Task: estimate the r2SCAN meta-GGA result for a neutral Zr-on-Mn antisite in MnZrO3 (R3c) (40-atom cell).
Answer: average displacement of first-nearest-neighbor atoms away from the defect site -0.016 Å and maximum host-atom displacement 0.057 Å

Q: What does r2SCAN meta-GGA give for Au_Cu (q = 0) (13-fold site) in Cu3Au4 (No. 139) (35 atoms/cell)?
A: The average displacement of first-nearest-neighbor atoms away from the defect site is 0.062 Å and the maximum host-atom displacement is 0.131 Å.